Calculations on the transition state for diffusion of P into the Si-terminated PtSi(011) surface (axes b < a < c, 1.3 P atoms/nm², between its most stable site up to 2.37 Å deep and that 2.37 to 4.73 Å deep) with rev-vdW-DF2 (remark: the saddle leads to a state with a displaced host atom) yield a h_P above the clean-surface top atomic plane of -3.97 Å, a P–Si NN distance of 2.12 Å, a P–Pt NN distance of 2.21 Å and a QTAIM charge of P of -0.28 e.